Ta2NbC2Si [I4mm, no. 107] by DFT-r2SCAN (remark: doubtful: it includes the strain energy of another functional's geometry) -> energy of formation -0.4 eV/atom
CuSn3O4 [P4mm], +2% biaxial strain in the (001) plane by optB88-vdW -> calculated band gap 0.0 eV
Pb3HgO4 [P4/mmm] by rVV10 -> density 10.39 g/cm³, mean distance to the nearest neighbour 2.439 Å, lattice constant a 3.709 Å, lattice constant c 10.30 Å
TaW3S8 [P-6m2, no. 187] by PBE+D3(BJ) -> volume 18 Å³/atom